DFT results

low-density a-InGaZnO$_{4}$ model with ρ = 4.75 g·cm⁻³, 9 O atoms (those within 4 Å of the defect) at an O vacancy (charge +2; the missing O was bonded to 2 In and 1 Zn; nearest metals In at 2.2 Å, Zn at 2.3 Å, In at 2.4 Å, Ga at 3.2 Å and In at 3.5 Å) / r2SCAN meta-GGA (remark: not checked against measurements; a learned potential made the glass; includes a lasting rearrangement of the glass; without the cell's charged background, about 0.2 eV higher per unit of positive charge) / mean initial-state ΔE$_{B}$(O 1s) relative to the same atoms with no defect: 0.32 eV